DFT results

Experiment gives Si0.5Ge0.5 (alloy, amorphous) an optical gap of 1.45 eV (film, hydrogenated a-Si,Ge:H, about 50 at.% Ge, glow discharge, Tauc plot). According to r²SCAN, the (110) facet of zincblende Si0.5Ge0.5 (slab thickness 15.8 Å, H-passivated) has a theoretical band gap of 1.1 eV.

At the DFT-LDA level, Ga6NP2As3 (Cm, no. 8) shows a volume of 19 Å³/atom.

According to PW91, ordered Sn0.1875Si0.1875Ge0.625 (Imm2, no. 44) has a theoretical gap between filled and empty levels of 0.000 eV.

According to HSE06@PBE, a sheet of Sn2GeSe6 (C2/m, no. 12) (2-layer) has a theoretical smallest direct gap of 0.890 eV.

According to WC, PtCuAl4 (I422, no. 97) (remark: doubtful) has a density of states within about 0.2 eV of the Fermi level of 0.395 states/eV per atom.

According to GGA-PBEsol, a (0001) film of Mg3Sn (about 13 Å thick, with In for the outermost Mg) (remark: doubtful) has a density of states within about 0.2 eV of the Fermi level of 0.452 states/eV per atom.

According to GGA-PBE, EuAl3Ga (I4mm, no. 107) has a formation energy of -0.4 eV/atom.

At the HSE06@PBE level, the (10-10) facet of 4H-silicon carbide (slab thickness 8.0 Å, H-passivated) shows an ionization potential of 5.6 eV.

At the SevenNet-l3i5+D3(BJ) (machine-learned potential) level, selenium-site iodine (I_Se) in ordered In0.25Ga0.75Se0.25S0.75 (P3m1, no. 156) (1-in-4 replacement) shows a substitution energy of 0.3 eV.

According to PET-OMAD-S (machine-learned potential), AlW2 (Fmmm) has a formation energy of 0.0 eV/atom.

According to optB88-vdW, a sheet of WMo2S3Se3 (Cm, no. 8) (1-layer) (remark: doubtful: it includes the strain energy of another functional's geometry) has a formation energy of -0.7 eV/atom.

According to MACE-MPA-0 (machine-learned potential), potassium lutetium tetrafluoride (R-3m, no. 166) has a volume of 16 Å³/atom.